First-principles data

1. In8Ga24BiP31 (P1): r2SCANh enthalpy of formation -0.5 eV per atom
2. Ca6Ag2SnTe3 (C2/m): r2SCAN+rVV10 magnetization M 0.0 Bohr magnetons per atom
3. NbIO6 (R-3): HSE06 average volume per atom 13 Å³ per atom
4. PrRuSi (P4/nmm): PBEsol incompressibility 86 GPa